Calculated properties

We ran r2SCAN on CrPa2Si2 (#12) and found that its maximum magnetic moment on an individual atom is 2.71 μ_B, its saturation magnetic polarisation Js is 0.00 T, its abs(P(EF)) is 0.00 % and its FM stabilisation energy against the most favourable competing order is -155 meV per magnetic atom.
When Sn7GaNa (#156) is calculated with r2SCAN+rVV10, the crystallographic density Dx is 5.53 g cm⁻³, the E_hull (compound itself excluded from the hull) is 22 meV per atom, the E_coh is 3.23 eV atom⁻¹ and the N(EF) is 0.03 per eV per atom.
When RuGa2O6 (#60) is calculated with PET-OMat, harmonic, on a structure that the potential relaxed and DFT didn't, the minimum optical mode frequency at Γ from a machine-learning force field (MLFF, imaginary modes negative) is 66 cm-1, the ω_max(Γ) (MLIP, no LO-TO splitting) is 725 cm-1, the lowest vibrational wavenumber among modes that double the unit cell (machine-learned force field, negative when imaginary) is 35 cm-1, the MLIP minimum phonon frequency ω_min (negative if imaginary, otherwise 0) is 0 cm-1, the maximum phonon frequency (machine-learning potential) is 725 cm-1 and the mean phonon frequency ⟨ω⟩ (MLIP) is 361 cm-1.
We ran r2SCAN+rVV10 on AlCu4P2 (#38) and found that its crystallographic density Dx is 5.54 g cm⁻³, its E_hull (compound itself excluded from the hull) is 171 meV per atom, its E_coh is 4.00 eV atom⁻¹ and its N(EF) is 0.44 per eV per atom.